Bi3InTe6 [R3m], temperature: 300, bands: hse06, doping: 19; Boltzmann transport in two models of scattering (r2SCAN's bands fitted to HSE06's, with spin-orbit coupling); two-signed thermopower at room temperature 32 μV K⁻¹